DFT results

According to r2SCAN+rVV10, the Nb₂WMo₈ (001) surface (C2/m) (d_slab = 13.6 Å) has a surface energy γ of 3.67 J m-2.

At the PET-OMat-S (machine-learned potential) level, the MnFe₃Ni (112̄0) surface (R3m) (d_slab = 4.8 Å) shows a surface energy γ of 2.52 J m-2.

According to DFT (r2SCAN), the NaO (010) surface (Immm) (d_slab = 12.1 Å) has a surface energy γ of 0.58 J m-2.

According to vdW-DF2, the (110) surface of Ti3ZnAl2 (P4/mmm) (7.9 Å film) (remark: doubtful: it includes the strain energy of another functional's geometry) has a surface energy γ of 1.39 J m-2.

At the HISS level, the Nb₂WMo₄ (100) surface (Fmm2) (d_slab = 4.7 Å) (remark: doubtful: it includes the strain energy of another functional's geometry) shows a surface energy γ of 3.57 J m-2.

At the hybrid DFT (HSE06) level, the Ba₂SrAg (100) surface (Pnma) (d_slab = 8.5 Å) (remark: doubtful: it includes the strain energy of another functional's geometry) shows a surface energy γ of 0.40 J m-2.

According to DFT-PBEsol, the Sc₃Rh₄Zn (101̄0) surface (R3̄m) (d_slab = 6.4 Å) has a surface energy γ of 2.08 J m-2.

At the MS0 level, the ordered AlAs₀.₆Sb₀.₄ (010) surface (Cm) (d_slab = 4.2 Å) (remark: doubtful: it includes the strain energy of another functional's geometry) shows a surface energy γ of 0.63 J m-2.

According to WC, the CuCdAlTe₃ (010) surface (Cm) (d_slab = 6.5 Å) (remark: doubtful: it includes the strain energy of another functional's geometry) has a surface energy γ of 0.43 J m-2.

At the SevenNet-0 (machine-learned potential) level, the (010) surface of Ca6Pd5Ag (Cmmm) (22.3 Å film) shows a surface energy γ of 0.51 J m-2.

At the DFT-PBEsol level, the KSbF₆ (001) surface (Fm3̄m) (d_slab = 13.6 Å) shows a surface energy γ of 0.07 J m-2.

At the DFT (r2SCAN) level, the LaYCrN₄ (110) surface (P2₁/m) (d_slab = 7.6 Å) shows a surface energy γ of 1.19 J m-2.

At the DFT-PBEsol level, the VFeSb (101̄0) surface (P6₃/mmc) (d_slab = 11.3 Å) (remark: doubtful) shows a surface energy γ of 1.26 J m-2.

According to DFT (r2SCAN), the TiV₂C₂ (010) surface (Immm) (d_slab = 6.0 Å) has a surface energy γ of 2.34 J m-2.

According to hybrid DFT (HSE06), the BaCu₂In (112̄0) surface (R3̄m) (d_slab = 4.5 Å) (remark: doubtful: it includes the strain energy of another functional's geometry) has a surface energy γ of 0.70 J m-2.

According to r2SCAN+rVV10, the (010) surface of Mn2HfWO8 (Cmmm) (3.5 Å film) (remark: not the ground state) has a surface energy γ of 0.71 J m-2.